[r2SCAN] cubic elemental tantalum (Ta) (space group No. 229), migration of the Co interstitial (remark: this method missed its lab check): energy of the highest saddle above the substitutional guest = 2.50 eV